| Compound | Space group | Case | Functional | Remark | Surface energy [J/m²] |
|---|---|---|---|---|---|
| Y2IrSi(010) | Amm2 | film 6.2 angstroms in thickness | optB88-vdW | doubtful: it includes the strain energy of another functional's geometry | 1.62 |
| Nb6Mo5Ru(001) | Immm | film 6.8 angstroms in thickness | r2SCAN+D3(BJ)-ATM | - | 3.26 |
| TaMoB(001) | Cmcm | film 4.7 angstroms in thickness | hybrid DFT (HSE06) | doubtful: it includes the strain energy of another functional's geometry | 3.78 |
| Ag2PbBr4 | C2/m | (110) surface, 4.2 Å film | PET-MAD-S 1.6 (machine-learned potential) | - | 0.24 |
| HfRhNiZn | I-4m2 | (100) surface, 8.1 Å film | AM05 | doubtful: it includes the strain energy of another functional's geometry | 2.38 |
| IrAsTe(001) | P213 | film 9.2 angstroms in thickness | hybrid DFT (HSE06) | - | 1.22 |
| Fe5Si(101) | P4/mmm | film 10.6 angstroms in thickness | mBEEF | doubtful: it includes the strain energy of another functional's geometry | 2.18 |
| Hf2Zr2Nb3N7 | C2/m | (001) surface, 14.0 Å film | hybrid DFT (HSE06) | doubtful: it includes the strain energy of another functional's geometry | 2.08 |
| GaAlSb2(100) | Pca21 | film 15.0 angstroms in thickness | PET-OMat-S (machine-learned potential) | - | 0.35 |
| Ta4N5(100) | I4/m | film 10.2 angstroms in thickness | DFT-PBEsol | - | 2.30 |
| CsClF6 | R-3m | (11-20) surface, 11.4 Å film | DFT (r2SCAN) | - | 0.12 |
| Ba2PdO3(001) | Immm | film 19.8 angstroms in thickness | MACE-MPA-0 (machine-learned potential) | - | 0.49 |